When monoclinic HgBa3Te2Se2 (C2/m) is calculated with r2SCAN+rVV10, the net magnetic moment is 0.0 μB per atom.
We ran r2SCAN on orthorhombic Al7Ni2Mn7 (Pmmm) and found that its bulk modulus is 118 GPa.
We ran r2SCAN on orthorhombic Nb3AcO9 (Pna21) and found that its bulk modulus is 167 GPa.
When monoclinic RuNdSi2 (P21/m) is calculated with r2SCAN, the bulk modulus is 133 GPa.
We ran r2SCAN on triclinic copper(I) selenide (P-1) and found that its formation energy is -0.1 eV per atom. Measurements on Cu2Se (phase not stated) find a formation enthalpy of -59.4 kJ/mol (298 K).
We ran HSEsol on BaSrSi4 (Pnma) and found that its net magnetic moment is 0.0 μB per atom.
We ran derived from a search for surface states (r2SCAN) on orthorhombic SiS2O8 (Pnnm) (remark: may differ on a face or cut of like energy; a learned potential puts a cut that couldn't be used 0.13 J/m² lower) and found that its share of the crystal's semilocal gap that the face keeps is 77 %.
When sphalerite-type cadmium selenide is calculated with r2SCAN, the density is 5.52 g/cm³, the energy above competing phases is -417 meV/atom and the cohesive energy is 2.57 eV/atom. Experimentally, CdSe (F-43m) has a density of 5.66 g/cm³ (zinc blende). Experimentally, CdSe (P63mc) has a cohesive energy of 484 kJ/mol (heats of formation).
We ran BEEF-vdW on hexagonal Pd7Na (P63/mmc) and found that its volume is 16 Å³ per atom.
When cubic In5LiSe8 (F-43m) is calculated with G₀W₀@r2SCAN, the calculated excess of the least direct gap over the band gap by G0W0, before the exciton is 0.05 eV.
We ran r2SCAN+rVV10 on monoclinic lead metasilicate (C2/c) and found that its formation energy is -2.3 eV per atom. Experiment gives PbSiO3 (alamosite, P2/c) a formation enthalpy of -273.83 kcal/mol.
When monoclinic WZr11C12 (C2/m) is calculated with r2SCAN, the formation energy is -0.9 eV per atom.